When a neutral selenium-site vacancy (v(Se)) (site 1 of 3) in VMo3S5Se3 (Pm) (24-atom cell) is calculated with r2SCAN, the electronic density of states near the Fermi level (within about 0.4 eV) is 0.345 states/eV per atom.

We ran PBEsol on CaYAgCu (F-43m) and found that its electronic density of states near the Fermi level (within about 0.4 eV) is 0.691 states/eV per atom.